Calculated properties

Formula  Symmetry  Theory  Result
CaMgAu  Pnma  r2SCAN meta-GGA  n(Au 5d) per atom summed over filled states 9.8; barycentre of the filled part of the Au 5d band referenced to the Fermi energy -4.96 eV
Ra2InO3Cl  P4/nmm  r2SCAN meta-GGA  density of states effective mass for electrons 0.34 m₀; NC (300 K) 4.9e+18 cm^-3; E_CB2 − E_CB1 0.27 eV; effective hole mass 1.1 m₀; m*_DOS,h 2.4 m₀; hole effective density of states (Nv) at 300 K 9.4e+19 cm^-3
Sr8As3PBr4  R-3m  r2SCAN+SOC  band gap Eg including spin-orbit coupling (r2SCAN) 1.64 eV
BaCu12Si6  R-3m  r2SCAN meta-GGA  density of states at the Fermi energy 0.28 per eV per atom
NiCu8Au2  C2/m  r2SCAN meta-GGA  optical reflectivity R at 450 nm 57 %; optical reflectivity R at 550 nm 65 %; optical reflectivity R at 633 nm 69 %; optical reflectivity R at 650 nm 70 %
Co2Pd  I4/mmm  r2SCAN meta-GGA  E_f 0.04 eV/atom
Cs3Sc3NpS8  R-3m  r2SCAN+rVV10  absolute value of eQV_zz/h at the scandium nucleus 2.87 MHz; highest ν_NQR(Sc) 0.556 MHz
Ca8MgPd2  C2/m  r2SCAN meta-GGA  real part ε1 of the complex permittivity for 633 nm light -9.4; ε2 at 633 nm 6.1